Simulation summary

crystal & case & method & remark & result \\
\hline
β-Si3N4(10-10) with 4.5 NH2 and 4.5 NH per nm² & band of the wag of NH2 bonded to Si (mixed with the motion of the slab's own bonds; Si-N stretch of NH2 bonded to Si; 6 modes per cell), 1.3 nm² cell & rev-vdW-DF2 & not checked against measurements; less sure, as it couples to atoms that were held & infrared intensity (per cell, field normal to the surface) 180 km/mol \\
amorphous SiO2 with 4.1 OH/nm² & band of the rock of CH3 bonded to Si (mixed with the antisymmetric Si-C stretch of CH3 bonded to Si; the 3rd highest in wavenumber of 3 such; one mode per cell) at the reacting site before the step O-H* + O-SiMe2(NMe2)* → (O)2SiMe2* + HNMe2 (earlier: SiMe2(NMe2)2 binds at O-H and loses NMe2 as HNMe2), cell area 1.5 nm² & PBEsol & not checked against measurements; one small patch, and a learned potential made the glass & infrared intensity (per cell, field normal to the surface) 0.3 km/mol \\
H-terminated 4H-SiC(000-1) with bilayer steps & band of the bend of SiH bonded to three C (4 modes per cell) at the reacting site before the step H* + H* → H2(g) (at two neighbouring atoms of a step's edge (Si-H and Si-H); with very narrow terraces), cell area 2.6 nm² & PBEsol & not checked against measurements; less sure, as it couples to atoms that were held; rough, from few k-points & infrared intensity (per cell, summed over both in-plane directions) 820 km/mol \\
hydroxylated (0001) surface of α-Al2O3 at a bridging OH coverage of 15.3 nm⁻² & band of the symmetric C-H stretch of CH3 bonded to O (one mode per cell) at the reacting site after the step O-H* + Hf(MeCp)2Me(OMe) → O-Hf(MeCp)2(OMe)* + CH4, cell area 1.4 nm² & r2SCAN+rVV10 & not checked against measurements; the product may have lower forms & infrared intensity (per cell, field normal to the surface) 0.1 km/mol \\